O_i in a-Ga2O3, at the position where it settles into a peroxide moiety at charge 0, one O bridging Ga atoms at 1.95 and 1.97 Å, the other bridging Ga atoms at 1.91 and 2.03 Å by HISS (remark: a learned potential made the glass; not checked against measurements, and a related check on crystals missed; a single hole may be bound too weakly; one site in one model; includes a lasting rearrangement of the glass) -> (-1/-2) double acceptor level below the conduction band 2.55 eV, (-1/-2) double acceptor level above the valence band 2.09 eV
an O vacancy in amorphous In-W-Zn oxide (In:W:Zn = 3:1:2), mean over 4 sites with 2 In around the O site by DFT-HSE06 (remark: a learned potential made the glass; not checked against measurements; the RPA puts such levels lower in energy; single trapped electrons weren't searched, and may be lower in hybrids; some of its traps are shallow in r2SCAN, and may ionise in a larger cell; at some sites another trap is over 1 eV lower) -> (+2/0) transition level below the conduction band 0.19 eV, thermodynamic transition level ε(+2/0) measured downwards from the CBM, after any downhill hop in each charge state 0.21 eV
interstitial H in non-crystalline In-W oxide of metal ratio In:W = 5:1, N = 165 atoms, sample 3 by DFT-HSE06 (remark: a learned potential made the glass; not checked against measurements; the RPA puts such levels lower in energy) -> +1/-1 charge-state transition level measured downward from the CBM (each charge at its preferred site, non-hydride configurations excluded at -1) -0.57 eV, E_C − ε(+1/-1) with each charge state at its lowest-energy site -0.07 eV
Zr adatom on free-standing monolayer h-BN by DFT-HSE06 (remark: the conduction band edge is a weakly bound state; such values missed their lab check) -> (+2/+1) double donor level below the conduction band 6.75 eV, (+1/0) donor level below the conduction band 3.14 eV
interstitial O in non-crystalline In-Ga oxide of metal ratio In:Ga = 3:1, at a site where it rests at charge 0 as a peroxide ion, with O bonded to In at 2.18 Å, In at 2.20 Å, In at 2.37 Å, and O bonded to Ga at 2.14 Å, In at 2.19 Å by HSE06 (relaxed in HSE06) (remark: a learned potential made the glass; not checked against measurements, and a related check on crystals missed; the RPA puts such levels lower in energy; one site in one model) -> (0/-2) transition level below the conduction band 0.53 eV
H_i in a-SnO2, N = 156 atoms, sample 2 by DFT-HSE06 (remark: a learned potential made the glass; not checked against measurements; the RPA puts such levels lower in energy) -> +1/-1 charge-state transition level measured downward from the CBM (each charge at its preferred site, non-hydride configurations excluded at -1) -1.32 eV, E_C − ε(+1/-1) with each charge state at its lowest-energy site -0.62 eV
interstitial H in amorphous In2O3 (in cells of 150 atoms), averaged across samples by DD-PBE0 (remark: a learned potential made the glass; not checked against measurements) -> +1/-1 charge-state transition level measured downward from the CBM (each charge at its preferred site, non-hydride configurations excluded at -1) -1.26 eV
V_O in a-In-Ga-Zn-O (In:Ga:Zn = 1:2:1), averaged over sites by DFT-r2SCAN (remark: a learned potential made the glass; not checked against measurements; the RPA puts such levels lower in energy) -> (+2/0) transition level below the conduction band -0.09 eV, thermodynamic transition level ε(+2/0) measured downwards from the CBM, after any downhill hop in each charge state -0.38 eV
N_O in amorphous In-Ga-Zn-O (In:Ga:Zn = 2:1:3), replacing O at a site with unrelaxed neighbours Ga at 1.86 Å, Zn at 1.95 Å, Ga at 1.95 Å by DFT-HSE06 (remark: a learned potential made the glass; not checked against measurements, and a related check on crystals missed; a single hole may be bound too weakly; one site in one model) -> (+1/0) donor level below the conduction band -0.03 eV, (+1/0) donor level above the valence band 2.24 eV
Cl on O's site in amorphous Ga-Zn oxide (Ga:Zn = 1:5), mean over sites by HISS (remark: a learned potential made the glass; not checked against measurements; some of its traps are shallow in r2SCAN, and may ionise in a larger cell) -> (+1/-1) transition level below the conduction band -0.09 eV
oxygen vacancy in amorphous InGaZnO4 (cooling rate 270 K/ps), averaged over sites by DD-PBE0 (remark: a learned potential made the glass; not checked against measurements; some of its traps are shallow in r2SCAN, and may ionise in a larger cell) -> thermodynamic transition level ε(+2/0) measured downwards from the CBM, after any downhill hop in each charge state 0.27 eV
V_O in a-In-Ga-Zn-O (In:Ga:Zn = 3:2:1), O site with 3 In + 1 Ga neighbours, averaged over 4 sites by DFT-HSE06 (remark: a learned potential made the glass; not checked against measurements; the RPA puts such levels lower in energy; some of its traps are shallow in r2SCAN, and may ionise in a larger cell; at some sites another trap is over 1 eV lower) -> thermodynamic transition level ε(+2/0) measured downwards from the CBM, after any downhill hop in each charge state -0.49 eV